TPSS gives Pb at the vanadium position (Pb$_{\mathrm{V}}$) in scheelite-type ScVO$_{4}$ (25% Pb) a net spin magnetic moment per cell of 1 μ_B and a maximum atom-resolved spin moment of 0.175 μ_B.
PBE0 predicts that W replacing Ba in rhombohedral Ba₂LaRuO₆ (No. 148) (1 in every 8 substituted) (remark: not the ground state) has a calculated largest energy gap near the Fermi level of 2.473 eV, a calculated occupied-unoccupied gap of 2.473 eV, a net spin magnetic moment per cell of 8 μ_B and a maximum atom-resolved spin moment of 1.563 μ_B.
HSE06 gives LaSmN$_{2}$ (P4/mmm) (remark: doubtful: the cells may be in different spin or electronic states, so their differences needn't come from the stated change) a mixing enthalpy with respect to Fm$\bar{3}$m SmN and Fm$\bar{3}$m LaN of 12.79 meV atom⁻¹.
vdW-DF2 gives neutral interstitial Cd (Cd$_{\mathrm{i}}$) in ordered Cd$_{0.125}$Hg$_{0.125}$Zn$_{0.75}$Se (P$\bar{4}$2m) (32-atom cell, from the pure elements) (remark: doubtful: it includes the strain energy of another functional's geometry) a defect formation enthalpy ΔH$_{f}$ of 3.04 eV.
vdW-DF-cx predicts that neutral interstitial Sr (Sr$_{\mathrm{i}}$) in Sr$_{2}$MgIn$_{7}$ (P$\bar{4}$m2) (40-atom cell) has an electronic density of states near the Fermi level (within about 0.4 eV) of 0.346 states/eV per atom.
MACE-MPA-0 (machine-learned potential) predicts that the ScZrRuFe (110) surface (F$\bar{4}$3m) (4.5 Å film) has a γ$_{surf}$ of 1.62 J m⁻².
vdW-DF-cx gives the Cd$_{3}$Se$_{2}$Te (010) surface (Cc) (3.8 Å film) (remark: doubtful: it includes the strain energy of another functional's geometry) a γ$_{surf}$ of 0.33 J m⁻².
vdW-DF-cx gives TiIrAl$_{2}$ (I$\bar{4}$m2) (remark: doubtful: it includes the strain energy of another functional's geometry) a formation energy per atom of -0.67 eV/atom.
PBEsol gives Ag at the Rh position (AgRh) in Rh$_{3}$Pt (Pm$\bar{3}$m) (1 in 24) an electronic density of states near the Fermi level (within about 0.4 eV) of 1.485 states/eV per atom.
SCAN gives a neutral N monovacancy (v$_{\mathrm{N}}$) (next to 3 Hf and 3 Nb) in HfNb$_{2}$VN$_{4}$ (P3m1) (32-atom cell) an electronic density of states near the Fermi level (within about 0.4 eV) of 0.371 states/eV per atom.
r2SCAN gives a neutral Ru monovacancy (VRu) (11-fold site) in ScRu$_{6}$P$_{4}$ (P$\bar{6}$m2) (33-atom cell) an electronic density of states near the Fermi level (within about 0.4 eV) of 0.479 states/eV per atom.
r2SCAN+SOC predicts that Lu at the Sc position (LuSc) in Mg$_{2}$Sc$_{3}$Pd$_{3}$ (P6$_{3}$/mcm) (1 in 12) (remark: doubtful: it includes the strain energy of another functional's geometry) has a substitution energy E$_{sub}$ of -0.08 eV.